Q: What does SG4 give for monoclinic ordered In0.5Ga0.5As (Cm)?
A: The calculated band gap is 0.0 eV.
In experiments on In0.5Ga0.5As (alloy), the band gap is 0.8 eV (polycrystal, 100 K, direct, n = 5e16 to 2.5e18 cm-3, photoconductivity).

Q: What does HSE give for CaSc2Pd3 (P4/mmm)?
A: The calculated band gap is 0.0 eV.